{"formula": "C10H18Br2N4S2Sn", "sg": "P-1", "case": "at 0.5 GPa", "xc": "rVV10", "lowest zone-center optical phonon frequency (negative if imaginary) [cm^-1]": 38.66}
{"formula": "Pt2TiHfS8", "sg": "P2/m, #10", "xc": "HSE06+D3(BJ)", "remark": "doubtful: it includes the strain energy of another functional's geometry", "ΔEf [eV/atom]": -1.0}
{"formula": "C6H2F4O2", "sg": "P2_1/c, #14", "xc": "MS1", "conduction-band effective mass [mₑ]": 0.62}
{"formula": "CuTe5", "sg": "Cmmm, #65", "xc": "DFT-PBEsol", "ΔEf [eV/atom]": 0.0}
{"formula": "ZrSeTe", "sg": "I2_12_12_1, #24", "xc": "TPSS", "remark": "doubtful: it includes the strain energy of another functional's geometry", "ΔEf [eV/atom]": -0.8}
{"formula": "Ga5N4As", "sg": "R3m, #160", "xc": "PET-MAD-S 1.6 (machine-learned potential)", "ΔEf [eV/atom]": -0.4}
{"formula": "V2Mg2O7", "sg": "C2/m, #12", "xc": "optB88-vdW", "remark": "doubtful", "conduction-band effective mass [mₑ]": 2.32}
{"formula": "wurtzite CdS", "sg": "P6_3mc, #186", "case": "biaxially strained by +2% in the (10-10) plane, cell otherwise fixed", "xc": "HSE06@PBE", "theoretical lowest direct bandgap [eV]": 1.967, "measured": "unstrained CdS (P63mc): band gap 2.53 eV (298 K)"}
{"formula": "VTaGe", "sg": "I4/mmm", "xc": "DFT (LDA)", "density of electronic states g(E) within roughly 0.2 eV on either side of the Fermi level [states/eV per atom]": 0.892}
{"formula": "Ag3Ca4Ge", "sg": "R-3m, #166", "case": "under uniaxial strain of -0.8% in the [11-20] direction", "xc": "DFT-PBEsol", "density of electronic states g(E) within roughly 0.2 eV on either side of the Fermi level [states/eV per atom]": 0.424, "strain energy [meV per atom]": 0.339, "uniaxial tensile stress (negative in compression) [GPa]": -0.547}
{"formula": "RhCu3", "sg": "P6_3/mmc, #194", "xc": "SG4", "ΔEf [eV/atom]": 0.1}
{"formula": "NbScCa2O6", "sg": "Fm-3m, #225", "case": "constrained to the Sr2ScNbO6 lattice", "xc": "DFT-HSE06", "average distance from each atom to its closest neighbor [Å]": 2.157, "Ca-site bond length averaged over the 12 nearest neighbours [Å]": 2.859}
{"formula": "Al2Cu5ZnCa4", "sg": "Amm2, #38", "xc": "PET-OMAD-S (machine-learned potential)", "average volume per atom [Å³/atom]": 18}
{"formula": "Sc2FeGe4Sn2", "sg": "I4/mmm, #139", "xc": "DFT-PBEsol", "ΔEf [eV/atom]": -0.3}
{"formula": "CrV2TiN4", "sg": "R3m, #160", "case": "constrained to the TiNb2CrN4 lattice", "xc": "DFT-PBEsol", "remark": "doubtful", "net magnetization [μ_B/atom]": 0.2}
{"formula": "Ag2Rh5Mn", "sg": "I4/mmm, #139", "xc": "DFT-PBEsol", "remark": "not the ground state", "ΔEf [eV/atom]": 0.1}